Calculated properties

HSE06 predicts that amorphous SnO₂ containing an H_i defect (Fermi level at the conduction band edge, relative to ½H₂) (remark: a learned potential made the glass; not checked against measurements; some of its traps are shallow in r2SCAN, and may ionise in a larger cell) has a standard deviation of the defect formation energy across sites (q = -1) of 0.44 eV. r²SCAN gives Cl on O's site in amorphous In-Ga oxide (In:Ga = 1:1) (Fermi level at the conduction band minimum, against ½Cl2 and ½O2) (remark: a learned potential made the glass; not checked against measurements) a standard deviation of the defect formation energy across sites (q = +1) of 0.33 eV.